DFT results

PBEsol ΔSCF on r²SCAN+rVV10 geometries predicts that a C atom (in C8H19MoN2; bonded to N and 3 C; one of 2 alike) of the adsorbed product of the step O-Mo(NtBu)2(NMe2)* → O-MoH(NtBu)2* + MeN=CH2 (earlier: Mo(NtBu)2(NMe2)2 binds at O-H and loses NMe2 as HNMe2) on α-cristobalite SiO2(101) with 4.9 single silanols per nm² (coverage 0.61 per nm²) (remark: its lab check passed, but had no case like this; the product may have lower forms) has a core-level C 1s binding energy (from the vacuum level of the adsorbate-free surface, calibrated to one measured line) of 291.26 eV.